Simulation summary

According to BEEF-vdW, hexagonal Pd3Au3Ag (No. 176) (remark: doubtful: it includes the strain energy of another functional's geometry) has an energy of formation of -0.05 eV per atom. At the N12 level, Ni6AuAg3InSn (P3m1) shows an energy of formation of 0.04 eV per atom. According to DFT (PBEsol), monoclinic Pb6S2Te3Se (No. 5) has an energy of formation of -0.42 eV per atom. According to SevenNet-0 (machine-learned potential), tetragonal YSeF (No. 129) has an energy of formation of -2.84 eV per atom. When SrCO3 (strontianite, Pnma) is measured, the formation enthalpy is -1218 kJ/mol, or -2.525 eV/atom (298 K). According to TPSS, monoclinic SrCO3 (No. 11) (remark: doubtful: it includes the strain energy of another functional's geometry) has an energy of formation of -2.29 eV per atom. At the WC level, triclinic RbLiSnBr3Cl3 (No. 1) (remark: doubtful: it includes the strain energy of another functional's geometry) shows an energy of formation of -1.35 eV per atom. According to PET-MAD-S 1.6 (machine-learned potential), orthorhombic ordered AlAs0.6Sb0.4 (No. 44) has an energy of formation of -0.45 eV per atom. According to SevenNet-0 (machine-learned potential), KLiCd3O4 (Cm) has an energy of formation of -1.25 eV per atom. According to HSE06 hybrid DFT, Sb4Se3Te3 (Immm) (remark: doubtful: it includes the strain energy of another functional's geometry) has an energy of formation of 0.05 eV per atom. At the r2SCAN meta-GGA level, tetragonal Ta4CoP (No. 124) shows an energy of formation of -0.48 eV per atom. At the DFT-LDA level, orthorhombic NbCo2Ni2Ag (No. 44) (remark: doubtful) shows an energy of formation of -0.12 eV per atom. At the DFT (PBEsol) level, tetragonal MgGa8 (No. 139) shows an energy of formation of -0.03 eV per atom. According to r²SCAN+rVV10, a two-dimensional structure of rhombohedral MgNi3F8 (No. 166) (layer number N = 1) has an energy of formation of -2.54 eV per atom. At the revTPSS level, rhombohedral LaPd3RhHg (No. 160) shows an energy of formation of -0.52 eV per atom. According to vdW-DF2, trirutile NiTa2O6 has an energy of formation of -2.76 eV per atom. At the HSE06 hybrid DFT level, rhombohedral Ta3V3Si2 (No. 155) shows an energy of formation of -0.40 eV per atom.